First-principles data

| formula | symmetry | functional | result |
|---|---|---|---|
| La3PdSn3 | C2/m | DFT-r2SCAN | electrons per atom (filled shells, La 5d) 2.1; band centre from the Fermi level (filled shells, La 5d) -1.87 eV; electrons per atom (filled shells, La 4f) 0.1; band centre from the Fermi level (filled shells, La 4f) -1.47 eV; electrons per atom (filled shells, Pd 4d) 9.3; band centre from the Fermi level (filled shells, Pd 4d) -3.00 eV |
| CrGeOS | Amm2 | r2SCAN+rVV10 | electrons per atom (filled shells, O 2p) 4.9; band centre from the Fermi level (filled shells, O 2p) -5.02 eV; electrons per atom (filled shells, S 3p) 4.4; band centre from the Fermi level (filled shells, S 3p) -4.07 eV |